Computed values

SevenNet-0 (machine-learned potential) gives aluminum orthoniobate [#216] a V/N of 24.5 Å³ per atom.
r2SCAN+SOC gives Hf2MoC3 [C2/m] a near-Fermi-level density of states (DOS, window half-width ≈ 0.4 eV) of 0.225 states/eV per atom.
DFT (PBEsol) predicts that HfIn2Sn [#119] has a bulk elastic modulus of 85 GPa.
DFT (PBEsol) predicts that KRbAg2ZrTe4 [#3] has a bulk elastic modulus of 22 GPa.